First-principles data

Sr2NiO3Cl, (100) slab, about 8 Å thick, with Mn for the outermost Ni by r2SCAN -> electron affinity 4.01 eV